Computed values

With r2SCAN, we obtain for the Be4Si3BC3N(20-21) surface (#186) (remark: may be polar) a surface energy σ of 2.15 J/m2.
Calculations on the CsRbPt(10-10) surface (#194) with r2SCAN+rVV10 (remark: perhaps lowered by a distortion) yield a surface energy σ of 0.34 J/m2.
With r2SCAN, we obtain for the (100) surface of Mn3ScN4 (Pm-3m) a surface energy σ of 1.04 J/m2.
Calculations on the Y2WC2(11-1) surface (#15) with r2SCAN yield a surface energy σ of 1.67 J/m2.